| Compound | Case | Theory | Remark | Result |
|---|---|---|---|---|
| interstitial In in a-Si:H with 10 at.% H | charge +2, Fermi level at mid-gap, mean over cells' lowest sites | DD-PBE0 on r2SCAN geometries | not checked against measurements; a learned potential made the glass; charge or spin leaves the guest in some cells; the glass settled further in some cells | insertion energy relative to an isolated In atom -1.14 eV |
| (110) face of bare molybdenum | ordered monolayer of the alcohol C18H38O (R-OH → RO* + ½ H2, R = octadecyl) | rev-vdW-DF2 | this kind of calculation missed its lab check | packing density with the lowest energy per molecule among 3.58, 4.09 and 4.77 3.58 molecules/nm² |
| bare platinum(111) | reaction Hf(MeCp)2Me2 → C14H19Hf* + H* (by C-H scission; Hf(MeCp)2Me2 = dimethylbis(methylcyclopentadienyl)hafnium), 1.07 nm² cell, gas at 10 Pa | transition-state theory on r2SCAN+rVV10 | this method missed its lab check on sticking probabilities; a lower path may exist; a lower, reacted state exists; assumes that the H is carried off; its electronic state is in doubt; with estimated vibrations | log10(r_net / s⁻¹) per site at 150 °C, competing reactions neglected 4.1; log10(r_net / s⁻¹) per site at 250 °C, competing reactions neglected 4.1; log10(r_net / s⁻¹) per site at 350 °C, competing reactions neglected 4.0; log10(r_net / s⁻¹) per site at 450 °C, competing reactions neglected 4.0 |
| *CH₃CHCH → *CH₃CCH + *H over Ru(101̄5) | - | rev-vdW-DF2 | not checked against measurements | Δ_rE for separately adsorbed species -0.70 eV |